WFeP2 (P-6m2) by r2SCAN (remark: doubtful: the average over energy may be far from the value at the Fermi level itself, and can even change the other way) => density of states within about 0.4 eV of the Fermi level 0.577 states/eV per atom
AlInS2Se (Cmc21), ε_biax = +3% in the (010) plane by HSE06+D3 => calculated smallest direct gap 2.436 eV, energy relative to the unstrained cell 15.83 meV/atom, mean in-plane stress, positive in tension 3.502 GPa
NbHfSr2S6 (P4/mmm) by MACE-MPA-0 (machine-learned potential) (remark: without LO-TO splitting) => highest zone-center phonon 390 cm⁻¹
calcium selenide (CaSe) (P63/mmc) by PBEsol => volume 25.7 Å³ per atom
ordered Ba0.5Sr0.5In2O4 (P-31m) by PBEsol => electron effective mass 0.25 electron masses
LaAg2O4 (I41/a), +0.75% biaxial strain in the (001) plane by r2SCAN => energy relative to the unstrained cell 0.693 meV/atom, mean in-plane stress, positive in tension 1.319 GPa
Sn2WS6 (C2/m), -1% strain applied along the [010] axis by rev-vdW-DF2 => volume 22.2 Å³ per atom
VHf3N (C2/m) by r2SCAN => density of states within about 0.2 eV of the Fermi level 0.706 states/eV per atom
In3GaTe4, sheet, -1.5% uniaxial strain along a shortest lattice vector by r2SCAN (remark: doubtful) => ionization energy 5.66 eV
Ni4Au5 (C2/m) by PET-OMat-S (machine-learned potential) => lowest optical phonon at the zone centre (negative if imaginary) 52.80 cm⁻¹
CH4As2O (P-421m), P = 3 GPa by rVV10 => calculated smallest direct gap 1.033 eV
TaNb3Ni8Cu4 (Fmm2) by MS0 => density of states within about 0.4 eV of the Fermi level 0.555 states/eV per atom
Ca6SO2Br6 (P-31m) by SevenNet-l3i5+D3(BJ) (machine-learned potential) => formation energy -2.39 eV per atom
MnNi2Sb (P42/mmc) by PET-OMat-S (machine-learned potential) => bulk modulus 121 GPa
silver indium telluride (AgInTe2) (P3m1) by LDA (remark: doubtful: the average over energy may be far from the value at the Fermi level itself, and can even change the other way) => density of states within about 0.2 eV of the Fermi level 0.192 states/eV per atom
Zr6C (P-31m) by LDA => elastic constant C33 179.8 GPa, elastic constant C44 37.77 GPa, Poisson's ratio (Hill average) 0.329, longitudinal speed of sound in a polycrystal 5.090 km/s, transverse speed of sound in a polycrystal 2.569 km/s, elastic Debye temperature 316.4 K